First-principles data

compound  space group  system  theory  remark  result
GeNb2Sb2Si  P-4m2, No. 115  neutral antisite niobium on the antimony sublattice, supercell size: 24 atoms  PBEsol  -  density of states within about 0.4 eV of the Fermi energy 0.335 states/eV per atom
MoSi2-type AlCr2  -  beryllium on the chromium site, 1 out of 18  HSEsol  -  density of states within about 0.4 eV of the Fermi energy 0.422 states/eV per atom
OPRuY  P4/nmm, No. 129  neutral oxygen vacancy, supercell size: 32 atoms  HSEsol  -  density of states within about 0.4 eV of the Fermi energy 0.176 states/eV per atom
Pt-Ni compound Pt3Ni5  Cmmm, No. 65  -  r2SCAN  -  density of states within about 0.4 eV of the Fermi energy 1.100 states/eV per atom; spin polarisation in the vicinity of the Fermi level -66.67 %; maximum site-projected spin moment 0.931 μB
VSi2  I4/mmm  neutral V-on-Si antisite, 27-atom cell  OFR2  -  density of states within about 0.4 eV of the Fermi energy 0.479 states/eV per atom
CGe5Si2  Cmm2, No. 35  arsenic on the carbon site, 1 out of 4  r2SCAN  -  density of states within about 0.4 eV of the Fermi energy 0.155 states/eV per atom
Ru-Cu-Al compound RuCu3Al8  C222, No. 21  -  optB88-vdW  -  density of states within about 0.4 eV of the Fermi energy 0.399 states/eV per atom
Ba-Mg-Ag compound BaMg2Ag4  I4/mmm, No. 139  neutral hydrogen interstitial, supercell size: 28 atoms  HSE06  -  density of states within about 0.4 eV of the Fermi energy 0.327 states/eV per atom
ordered Ta0.25Nb0.75S2  Immm, No. 71  -  PBEsol  -  density of states within about 0.4 eV of the Fermi energy 0.528 states/eV per atom; maximum zone-centre phonon frequency ω_max of the modelled cell 440.9 cm-1
Ca8PN4  F-43m  C substituting for N, 6.25% C  HISS  doubtful: the average over energy may be far from the value at the Fermi level itself, and can even change the other way  density of states within about 0.4 eV of the Fermi energy 0.201 states/eV per atom
B6C  R-3m  Ga substituting for C, 25% Ga  LDA  doubtful: the average over energy may be far from the value at the Fermi level itself, and can even change the other way  density of states within about 0.4 eV of the Fermi energy 0.145 states/eV per atom
Fe-Pt compound Fe8Pt  I4/mmm, No. 139  neutral antisite platinum on the iron sublattice (next to 13 Fe and 1 Pt), supercell size: 27 atoms  AM05  -  density of states within about 0.4 eV of the Fermi energy 0.780 states/eV per atom; spin polarisation in the vicinity of the Fermi level -28.80 %; total magnetic moment per cell 63.45 μB; maximum site-projected spin moment 2.686 μB